Calculated properties

compound	space group	case	method	remark	formation energy with Fermi level in mid gap [eV]	most stable charge with Fermi level in mid gap [e]	formation energy with Fermi level at valence band top (charge +2) [eV]	formation energy with Fermi level at valence band top (charge +1) [eV]
3C-SiC	F-43m	interstitial Mn, with the pure elements as reservoirs	HSE06	a lower state may be missing; a hybrid suits this metal reservoir poorly; not checked against measurements	4.34	2	2.11	3.54